First-principles data

the (010) CaPb2Te3 surface (Immm, #71) (12.8 Å slab) was studied in HSE12, where its calculated bandgap energy equals 2.06 eV.

Bi3Te4 (C2/m, #12) was studied in r²SCAN+D3(BJ), where its calculated bandgap energy equals 0.00 eV.